Calculated properties

Q: What does CCSD(T)//ωB97X-D3(BJ) give for gaseous CH2NH2 (name: aminomethyl radical)?
A: The adiabatic ionisation potential (AIP) is 6.22 eV.

Task: estimate the PBE0-D3(BJ)//ωB97X-D3(BJ) result for gaseous AsH2I (name: iodoarsine) (remark: not checked against measurements; the ion may have a lower form).
Answer: adiabatic ionisation potential (AIP) 9.21 eV

Q: What does r2SCAN-D4//ωB97X-D3(BJ) give for gaseous CFBr3 (name: tribromofluoromethane) (remark: not checked against measurements)?
A: The adiabatic IP (cation undergoes rearrangement) is 10.04 eV, the electron affinity (vertical) is 0.64 eV, the adiabatic electron affinity (EA_a) is 1.68 eV and the first VDE of the corresponding monoanion is 2.88 eV.

Task: estimate the ωB97M-V//ωB97X-D3(BJ) result for gaseous RhBr4 (name: rhodium tetrabromide) (remark: not checked against measurements).
Answer: adiabatic ionisation potential (AIP) 9.37 eV and electron affinity (vertical) 4.15 eV

Q: What does PBE0-D3(BJ)//ωB97X-D3(BJ) give for gaseous V(O)H3 (name: trihydridooxovanadium) (remark: not checked against measurements; lacks the spin-orbit correction)?
A: The adiabatic IP (cation undergoes rearrangement) is 7.06 eV.

Task: estimate the B2GP-PLYP-D3(BJ)//ωB97X-D3(BJ) result for gaseous WCl5(NHMe) (name: pentachloro(methylamido)tungsten) (remark: not checked against measurements; the ion is at best metastable).
Answer: adiabatic ionisation potential (AIP) 8.97 eV

Q: What does r2SCAN-D4//ωB97X-D3(BJ) give for gaseous [GaH3]2 (name: gallium trihydride dimer) (remark: not checked against measurements)?
A: The IP_ad (cation is a complex of weakly interacting fragments) is 8.95 eV, the electron affinity (adiabatic, anion rearranged) is 0.78 eV and the vertical detachment energy of the rearranged anion is 3.11 eV.

Task: estimate the B2GP-PLYP-D3(BJ)//ωB97X-D3(BJ) result for gaseous HfF3(NMe2) (name: (dimethylamido)trifluorohafnium) (remark: not checked against measurements; a structure keeps a stray imaginary mode).
Answer: adiabatic ionisation potential (AIP) 8.57 eV

Q: What does ωB97M-V//ωB97X-D3(BJ) give for gaseous CF3CCF2 (remark: not checked against measurements)?
A: The adiabatic IP (cation undergoes rearrangement) is 7.62 eV.

Q: What does ωB97M-V//ωB97X-D3(BJ) give for gaseous CH3OCF2 (remark: not checked against measurements)?
A: The adiabatic ionisation potential (AIP) is 7.11 eV.

Task: estimate the ωB97M-V//ωB97X-D3(BJ) result for gaseous NbCl3(SMe) (name: trichloro(methanethiolato)niobium) (remark: not checked against measurements).
Answer: adiabatic ionisation potential (AIP) 7.61 eV

Q: What does PBE0-D3(BJ)//ωB97X-D3(BJ) give for gaseous CCl4 (name: carbon tetrachloride) (remark: not checked against measurements)?
A: The IP_ad (cation is a complex of weakly interacting fragments) is 10.68 eV, the electron affinity (adiabatic, anion much stretched) is 1.17 eV and the vertical detachment energy of the anion (strongly elongated geometry) is 2.93 eV.

Q: What does r2SCAN-D4//ωB97X-D3(BJ) give for gaseous GeH2Cl2 (name: dichlorogermane) (remark: not checked against measurements)?
A: The adiabatic ionisation potential (AIP) is 10.70 eV, the adiabatic electron affinity (EA_a) is 1.11 eV and the first VDE of the corresponding monoanion is 3.01 eV.

Task: estimate the CCSD(T)//ωB97X-D3(BJ) result for gaseous IrO3 (name: iridium trioxide) (remark: not checked against measurements; spin-contaminated).
Answer: adiabatic ionisation potential (AIP) 10.14 eV, electron affinity (vertical) 2.87 eV and adiabatic electron affinity (EA_a) 3.20 eV

Task: estimate the ωB97M-V//ωB97X-D3(BJ) result for gaseous SiCl3SiClSiCl3 (remark: not checked against measurements).
Answer: adiabatic IP (cation undergoes rearrangement) 7.40 eV

Q: What does ωB97M-V//ωB97X-D3(BJ) give for gaseous SnMe2(CH2tBu) (name: dimethyl(neopentyl)tin) (remark: not checked against measurements)?
A: The adiabatic ionisation potential (AIP) is 6.03 eV.